DFT results

## Al4PBiSb2 [P-4m2, no. 115]
r2SCAN meta-GGA results
remark: without LO-TO splitting
highest optical phonon frequency at Γ: 378 cm⁻¹

## SiGe9 [I-4m2, no. 119], +1.6% axial strain in the [110] direction
r2SCAN meta-GGA results
calculated VBM–CBM gap: 0.48 eV

## ZnSnPAs [I212121]
DFT (PBEsol) results
formation energy: -0.17 eV/atom

## Cd6S5Se [P3m1, no. 156]
DFT (PBEsol) results
bulk modulus: 60 GPa

## Ti3W3Ge2Si [P-62m]
MACE-MPA-0 (machine-learned potential) results
V/N: 15.5 Å3/atom

## cubic Rb2SiF6
DFT-LDA results
calculated minimum direct band gap: 7.529 eV

## Hg2STe [P-4m2, no. 115], +1% isotropic strain within the (001) plane
PBEsol+D3(BJ) results
V/N: 29.0 Å3/atom

## BeMg3SeTeS2 [Cm], -0.8% uniaxial strain along [010]
r2SCAN meta-GGA results
remark: without LO-TO splitting
highest optical phonon frequency at Γ: 487 cm⁻¹

## Mg4PdAg2 [R-3m, no. 166]
r2SCAN meta-GGA results
electronic density of states near the Fermi level (within about 0.2 eV): 0.354 states/eV per atom

## Ti2ZrNi [P4/mmm]
DFT (PBEsol) results
Debye temperature derived from elastic moduli: 392.8 K

## SrPdTe [P-6m2]
vdW-DF3-opt1 results
formation energy: -1.15 eV/atom

## MgLaAlPb2 [P3m1, no. 156]
DFT (PBEsol) results
remark: without LO-TO splitting
highest optical phonon frequency at Γ: 224 cm⁻¹